DFT results

Formula  Space group  Method  Remark  Result
C4H10Cl2N6O4Zn  P2_1/c  r2SCAN+rVV10 shifted to the HSE06 gap  -  photon energy hν at the 1 per micron onset of direct absorption 6.27 eV; computed blueshift of the absorption onset from the bandgap 0.15 eV; photon energy hν at the 10 per micron onset of direct absorption 6.52 eV; coefficient of direct absorption for 589 nm light 0.00 per μm; ideal PCE at 0.5 μm absorber thickness (direct transitions only) 0.0 %
Ba2Zn15Ga2  R-3m  r2SCAN  -  interband contribution to ε_2 at 3 eV 13; interband contribution to ε_2 at 5 eV 3.4
Mg3Ag  P63cm  r2SCAN  -  resistivity–mean free path product along the worst axis 17.0 ×10⁻¹⁶ Ω m²
Ni2CuZn  Cm  r2SCAN  -  cell volume per atom 11 A^3/atom
La2Rh3In  R-3m  r2SCAN  -  CIELAB lightness 78; CIELAB red-green coordinate a* 4; color parameter b* 0.00; CIELAB chroma C* 4
SrIn2O4  Fd-3m  r2SCAN  -  B/G ratio 4.18; v_l 5.34 km/s; transverse sound velocity 2.27 km/s; v_m 2.57 km/s; Debye temperature (Θ_D) 309 K; theoretical minimum κ_L 0.90 W/(m K)
Ca5LaMg4  P4/mmm  r2SCAN  metallic, and in good metals electrons carry most of the heat  B/G ratio 1.62; v_l 4.54 km/s; transverse sound velocity 2.65 km/s; v_m 2.93 km/s; Debye temperature (Θ_D) 271 K; theoretical minimum κ_L 0.53 W/(m K)
Nb2MoTe6  C2/m  HSE06  -  computed band gap 0.0 eV
Ba2IrO4  I4/mmm  r2SCAN  -  modulus of hydrostatic compression 124 GPa
SrAgCl4  Pmmn  r2SCAN+rVV10  -  CIELAB lightness 50; CIELAB red-green coordinate a* 9; color parameter b* 33; CIELAB chroma C* 34
distorted inverse spinel lithium copper vanadate  -  r2SCAN+U  -  Cu quadrupolar coupling magnitude 95.1 MHz; max. NQR freq. (Cu) 47.5 MHz; electric field gradient V_zz at V -1.35 ×10²¹ V/m²; EFG asymmetry (V) 0.39; V quadrupolar coupling magnitude 1.69 MHz; max. NQR freq. (V) 0.357 MHz
Pd2GeSi  Pmc2_1  HSE06  -  computed band gap 0.0 eV
Pt2InSn2  P6_3/mmc  r2SCAN  -  CIELAB lightness 79; CIELAB red-green coordinate a* 0.00; color parameter b* -4; CIELAB chroma C* 4
KGa2VO6  C2/c  HSE06  -  computed band gap 4.6 eV
MoFe6Al5  Immm  r2SCAN  -  mean Bader basin volume V_Bader of Mo 15.7 Å^3; mean Bader basin volume V_Bader of Fe 16.6 Å^3; mean Bader basin volume V_Bader of Al 7.3 Å^3
Ba3PtO6  C2/m  HSE06  -  computed band gap 0.5 eV
Zr2Cu2GeSiAs2  P-4m2  r2SCAN  -  B_0 129 GPa
CaRh4Sn6  I-42m  r2SCAN  -  average net Bader charge per Ca atom 1.42 e; average net Bader charge per Rh atom -0.91 e; average net Bader charge per Sn atom 0.37 e
Y4SnBiSe2  P2/m  r2SCAN+rVV10  -  Bi 6s orbital occupancy per atom 1.6; mean energy of the filled bismuth 6s states measured from the Fermi level -11.38 eV; Bi 6p orbital occupancy per atom 3.8; mean energy of the filled bismuth 6p states measured from the Fermi level -2.73 eV; Se 4p orbital occupancy per atom 4.7; mean energy of the filled selenium 4p states measured from the Fermi level -4.85 eV
Y6MnBr10  P-1  r2SCAN+rVV10  -  enthalpy of formation -1.7 eV atom⁻¹
YFe2GeSi  I4mm  r2SCAN  -  Ge 4p orbital occupancy per atom 3.2; mean energy of the filled germanium 4p states measured from the Fermi level -3.36 eV; Si 3p orbital occupancy per atom 3.1; mean energy of the filled silicon 3p states measured from the Fermi level -3.48 eV
Pr5C2Br8  P-1  r2SCAN+rVV10  4f levels left out  E_hull 0.0 meV/atom; volumetric mass density 4.95 g/cm³
ScHf2Rh  Immm  r2SCAN  -  CIELAB lightness 79; CIELAB red-green coordinate a* 0.00; color parameter b* 6; CIELAB chroma C* 6
MgTiRhZn  P4mm  r2SCAN  -  average net Bader charge per Mg atom 1.56 e; average net Bader charge per Ti atom 1.37 e; average net Bader charge per Rh atom -1.83 e; average net Bader charge per Zn atom -1.10 e